crystal	symmetry	functional	formation enthalpy [eV/atom]
In₃O₄I	P4/mmm, no. 123	MACE-MPA-0 (machine-learned potential)	-1.3
Sc5Al3N8	Pm	PET-OMat-S (machine-learned potential)	-1.6